Q: What does a calculation of effective masses (r2SCAN on HSE06's structure, without spin-orbit coupling) give for Zn₂Al₃Sb₃Se₂ (space group R3m)?
A: The direction-averaged hole mass is 0.62 m_e, the DOS effective mass of electrons m_de is 0.16 m_e, the electron effective mass in the lightest direction is 0.16 m_e, the heaviest principal electron mass is 0.18 m_e, the interband spacing to the next-higher band at the electron band edge is 0.68 eV and the valence-band DOS effective mass is 1.49 m_e.

Task: estimate the a calculation of effective masses (r2SCAN on HSE06's structure, without spin-orbit coupling) result for wurtz-stannite Cu₂HgSiS₄.
Answer: direction-averaged hole mass 1.19 m_e, DOS effective mass of electrons m_de 0.22 m_e, electron effective mass in the lightest direction 0.18 m_e, heaviest principal electron mass 0.33 m_e, interband spacing to the next-higher band at the electron band edge 0.61 eV and valence-band DOS effective mass 1.43 m_e